Simulation summary

RPBE//rev-vdW-DF2 gives H2O2* dissociation to 2 OH* on Rh(111) pre-covered with 6.0 Cl atoms/nm² (surface cell area 1.01 nm²) (remark: an adsorbed state may be short-lived; the saddle has no imaginary mode on a rigid slab; the saddle is mainly another motion than the bond's breaking) an E_TS − E_IS, with the adsorbed reactant as initial state of 0.15 eV.
rev-vdW-DF2 predicts that the dissociation step *Al(CH3)3 → *Al(CH3)2 + *CH3 on Br/Mo(321) with 6.3 Br atoms per nm² already on the surface (surface cell area 1.11 nm²) (remark: this method missed its lab check on clean surfaces' barriers; an adsorbed state may be short-lived) has an E_TS − E_IS, with the adsorbed reactant as initial state of 0.16 eV.
r²SCAN+rVV10//rev-vdW-DF2 gives the reaction Ru(chd)(cymene)* → Ru(chd)(cyclo[C(CH(CH3)2)CHCHC(CH2)CHCH])* + H* on ruthenium(0001) covered beforehand with 5.7 CO per nm² (1.59 nm² cell, chd: 1,3-cyclohexadiene, cymene: p-cymene) (remark: the same calculation in rev-vdW-DF2 missed its lab check on clean surfaces' barriers) an E_TS − E_IS, with the adsorbed reactant as initial state of 0.62 eV and a coverage-induced shift of the transition-state energy from its clean-surface value, both relative to the gas phase of 0.03 eV.
RPBE//rev-vdW-DF2 gives the reaction (Cp)* → CHCHCHCHCH* on Ir(100) an E_TS − E_IS, with the adsorbed reactant as initial state of 0.98 eV.